* C$_{12}$H$_{12}$Cl$_{6}$Cu$_{2}$Zr in P2$_{1}$/m: r2SCAN+rVV10 electron occupation of the 3p subshell per chlorine atom 5.5, occupied Cl 3p band centre relative to the VBM -3.47 eV
* PuFr$_{2}$O$_{2}$Br$_{4}$ in P2$_{1}$/c: r2SCAN+U electron occupation of the 4p subshell per bromine atom 5.5, occupied Br 4p band centre relative to the VBM -0.78 eV
* Ca8Bi3Sb3 in C2: r2SCAN+rVV10 electron occupation of the 5p subshell per antimony atom 4.8, centroid of the occupied Sb 5p PDOS (E$_{F}$ = 0) -1.38 eV
* ZrSc$_{3}$P$_{4}$ in Cmmm: r2SCAN meta-GGA electron occupation of the 3d subshell per scandium atom 1.8, electron occupation of the 4d subshell per zirconium atom 2.9, electron occupation of the 3p subshell per phosphorus atom 4.0, centroid of the occupied P 3p PDOS (E$_{F}$ = 0) -3.32 eV
* Ti$_{5}$Fe$_{11}$O$_{24}$ in P1: r2SCAN+U electron occupation of the 3d subshell per iron atom 5.9, occupied Fe 3d band centre relative to the VBM -5.40 eV, electron occupation of the 3d subshell per titanium atom 1.9, occupied Ti 3d band centre relative to the VBM -4.87 eV, electron occupation of the 2p subshell per oxygen atom 5.1, occupied O 2p band centre relative to the VBM -4.31 eV
* Ga$_{4}$InPt$_{3}$Gd$_{2}$ in Cmc2$_{1}$: r2SCAN meta-GGA electron occupation of the 5s subshell per indium atom 1.0, centroid of the occupied In 5s PDOS (E$_{F}$ = 0) -5.91 eV, electron occupation of the 5p subshell per indium atom 1.9, centroid of the occupied In 5p PDOS (E$_{F}$ = 0) -3.61 eV, electron occupation of the 4s subshell per gallium atom 1.1, centroid of the occupied Ga 4s PDOS (E$_{F}$ = 0) -6.71 eV
* Ta$_{2}$SnBa$_{3}$O$_{9}$ in P$\bar{3}$m1: r2SCAN meta-GGA electron occupation of the 5d subshell per tantalum atom 2.4, occupied Ta 5d band centre relative to the VBM -5.53 eV, electron occupation of the 2p subshell per oxygen atom 5.0, occupied O 2p band centre relative to the VBM -4.18 eV
* NH$_{4}$FeBr$_{3}$ in P1: r2SCAN+U+rVV10 electron occupation of the 2p subshell per nitrogen atom 4.2, occupied N 2p band centre relative to the VBM -8.51 eV, electron occupation of the 1s subshell per hydrogen atom 0.5, occupied H 1s band centre relative to the VBM -8.51 eV, electron occupation of the 3d subshell per iron atom 6.2, occupied Fe 3d band centre relative to the VBM -3.44 eV
* Sn$_{7}$NiY$_{3}$ in Amm2: r2SCAN meta-GGA electron occupation of the 5p subshell per tin atom 2.7, centroid of the occupied Sn 5p PDOS (E$_{F}$ = 0) -3.14 eV
* CuZrP in I4/mmm: r2SCAN meta-GGA electron occupation of the 4d subshell per zirconium atom 3.3, centroid of the occupied Zr 4d PDOS (E$_{F}$ = 0) -3.14 eV, electron occupation of the 3d subshell per copper atom 9.7, centroid of the occupied Cu 3d PDOS (E$_{F}$ = 0) -3.72 eV, electron occupation of the 3p subshell per phosphorus atom 3.8, centroid of the occupied P 3p PDOS (E$_{F}$ = 0) -4.79 eV
* PuRaS$_{3}$ in Pnma: r2SCAN+rVV10 electron occupation of the 6d subshell per plutonium atom 2.5, electron occupation of the 5f subshell per plutonium atom 5.1, occupied Pu 5f band centre relative to the VBM -1.26 eV, electron occupation of the 3p subshell per sulfur atom 4.7, occupied S 3p band centre relative to the VBM -1.85 eV
* CoScC in C2/m: r2SCAN meta-GGA electron occupation of the 3d subshell per scandium atom 1.9, centroid of the occupied Sc 3d PDOS (E$_{F}$ = 0) -2.45 eV, electron occupation of the 3d subshell per cobalt atom 7.8, centroid of the occupied Co 3d PDOS (E$_{F}$ = 0) -2.29 eV, electron occupation of the 2p subshell per carbon atom 3.4, centroid of the occupied C 2p PDOS (E$_{F}$ = 0) -4.40 eV
* WFeB4 in P-6m2: r2SCAN meta-GGA electron occupation of the 5d subshell per tungsten atom 4.8, centroid of the occupied W 5d PDOS (E$_{F}$ = 0) -3.30 eV, electron occupation of the 3d subshell per iron atom 6.7, centroid of the occupied Fe 3d PDOS (E$_{F}$ = 0) -2.68 eV, electron occupation of the 2p subshell per boron atom 2.5, centroid of the occupied B 2p PDOS (E$_{F}$ = 0) -4.63 eV
* melanothallite (Cu$_{2}$OCl$_{2}$): r2SCAN+U electron occupation of the 3d subshell per copper atom 9.3, occupied Cu 3d band centre relative to the VBM -3.56 eV, electron occupation of the 2p subshell per oxygen atom 5.1, occupied O 2p band centre relative to the VBM -3.26 eV, electron occupation of the 3p subshell per chlorine atom 5.5, occupied Cl 3p band centre relative to the VBM -2.47 eV
* Ti$_{2}$ZrC$_{2}$ in R$\bar{3}$m: r2SCAN meta-GGA electron occupation of the 4d subshell per zirconium atom 2.9, electron occupation of the 3d subshell per titanium atom 2.7, centroid of the occupied Ti 3d PDOS (E$_{F}$ = 0) -1.98 eV, electron occupation of the 2p subshell per carbon atom 3.3, centroid of the occupied C 2p PDOS (E$_{F}$ = 0) -3.12 eV
* UIn$_{2}$NaI$_{6}$ in R3: r2SCAN+U electron occupation of the 5s subshell per indium atom 2.0, occupied In 5s band centre relative to the VBM -3.23 eV, electron occupation of the 5p subshell per indium atom 0.9, electron occupation of the 6d subshell per uranium atom 1.8, electron occupation of the 5f subshell per uranium atom 3.2, occupied U 5f band centre relative to the VBM -0.17 eV